Calculated properties

Formula & Symmetry & Case & Method & Result \\
\hline
tetragonal SrHfO3 & No. 140 & - & DFT (r2SCAN) & lowest Γ-point phonon frequency excluding acoustic modes (imaginary reported as negative) -74.88 cm⁻¹ \\
rhombohedral AgLiCl2 & No. 166 & - & DFT (PBEsol) & lowest Γ-point phonon frequency excluding acoustic modes (imaginary reported as negative) 82.08 cm⁻¹ \\
tetragonal ordered HgS0.8Se0.2 & No. 119 & - & DFT (PBEsol) & lowest Γ-point phonon frequency excluding acoustic modes (imaginary reported as negative) 18.70 cm⁻¹ \\
CaAl2ZrO6 & P4/mmm & - & MACE-MPA-0+D3(BJ) (machine-learned potential) & lowest Γ-point phonon frequency excluding acoustic modes (imaginary reported as negative) -198.3 cm⁻¹ \\
rhombohedral ordered Cd0.5Zn0.5S & No. 160 & with the lattice vectors of CdZnSe2 & PET-OMat-S (machine-learned potential) & lowest Γ-point phonon frequency excluding acoustic modes (imaginary reported as negative) 59.15 cm⁻¹ \\
Al5GaP6 & P31m & +1.6% biaxial strain in the (0001) plane, other dimensions held & PET-MAD-S 1.6 (machine-learned potential) & lowest Γ-point phonon frequency excluding acoustic modes (imaginary reported as negative) 105.9 cm⁻¹ \\
rhombohedral ordered Sc0.5Al0.5N & No. 166 & - & DFT (PBE) & lowest Γ-point phonon frequency excluding acoustic modes (imaginary reported as negative) 205.3 cm⁻¹ \\
BAs & - & nanosheet & PET-OMat-S+D3(BJ) (machine-learned potential) & lowest Γ-point phonon frequency excluding acoustic modes (imaginary reported as negative) 169.2 cm⁻¹ \\
trigonal NbSi2C2Sn & No. 156 & - & PET-OMat-S (machine-learned potential) & lowest Γ-point phonon frequency excluding acoustic modes (imaginary reported as negative) 49.42 cm⁻¹ \\
cubic BaSrTi2O6 & No. 225 & uniaxial ε_[111] = +3%, ε_⊥ = 0 & DFT (PBEsol) & lowest Γ-point phonon frequency excluding acoustic modes (imaginary reported as negative) -205.3 cm⁻¹ \\
tetragonal WIrCoAl & No. 99 & - & DFT (PBEsol) & lowest Γ-point phonon frequency excluding acoustic modes (imaginary reported as negative) 132.3 cm⁻¹ \\
tetragonal PbTiO2Te & No. 123 & - & DFT (LDA) & lowest Γ-point phonon frequency excluding acoustic modes (imaginary reported as negative) -384.4 cm⁻¹ \\
hexagonal ordered Hg0.5Zn0.5S & No. 186 & uniaxial strain ε = +0.8% along [11-20] & DFT (r2SCAN) & lowest Γ-point phonon frequency excluding acoustic modes (imaginary reported as negative) 23.44 cm⁻¹ \\
tetragonal ordered Ge0.25Si0.75 & No. 115 & (100)-plane biaxial strain: -1.5% & DFT (PBEsol) & lowest Γ-point phonon frequency excluding acoustic modes (imaginary reported as negative) 104.7 cm⁻¹ \\
trigonal Ga3PAs2 & No. 156 & - & PET-MAD-S 1.6 (machine-learned potential) & lowest Γ-point phonon frequency excluding acoustic modes (imaginary reported as negative) 58.75 cm⁻¹ \\
rhombohedral CdNiS2 & No. 160 & - & PET-OMat-S (machine-learned potential) & lowest Γ-point phonon frequency excluding acoustic modes (imaginary reported as negative) 54.88 cm⁻¹ \\
tetragonal RuAl2 & No. 139 & (001)-plane biaxial strain: -0.5% & DFT (PBE) & lowest Γ-point phonon frequency excluding acoustic modes (imaginary reported as negative) 246.4 cm⁻¹ \\
tetragonal HgInGaTe4 & No. 82 & (001)-plane biaxial strain: +2.25% & DFT (PBE) & lowest Γ-point phonon frequency excluding acoustic modes (imaginary reported as negative) 37.74 cm⁻¹ \\
monoclinic Ti2WCoSi4 & No. 6 & - & MACE-MPA-0 (machine-learned potential) & lowest Γ-point phonon frequency excluding acoustic modes (imaginary reported as negative) 75.94 cm⁻¹ \\
Cs4Au6S5 & P31m & +1% uniaxial strain along [0001] & DFT (PBEsol) & lowest Γ-point phonon frequency excluding acoustic modes (imaginary reported as negative) 21.13 cm⁻¹; average ε_∞ 4.584; directionally averaged long-wavelength refractive index 2.141; optical anisotropy Δn (n_e − n_o) -0.282 \\
orthorhombic W2TiVS8 & No. 35 & - & PET-OMAD-S (machine-learned potential) & lowest Γ-point phonon frequency excluding acoustic modes (imaginary reported as negative) 64.14 cm⁻¹ \\
cubic CsKPtF6 & No. 216 & - & PET-OMAD-S+D3(BJ) (machine-learned potential) & lowest Γ-point phonon frequency excluding acoustic modes (imaginary reported as negative) 54.45 cm⁻¹ \\
fluorite-type NiSi2 & - & uniaxial strain ε = -1.5% along [001] & DFT (r2SCAN) & lowest Γ-point phonon frequency excluding acoustic modes (imaginary reported as negative) 319.8 cm⁻¹ \\
orthorhombic BaSnHf2O6 & No. 38 & - & MACE-MPA-0+D3(BJ) (machine-learned potential) & lowest Γ-point phonon frequency excluding acoustic modes (imaginary reported as negative) -65.55 cm⁻¹ \\